We ran revTPSS on ZrAl2SrO6 (R32) (at 16 GPa) and found that its conduction-band effective mass is 1.36 mₑ.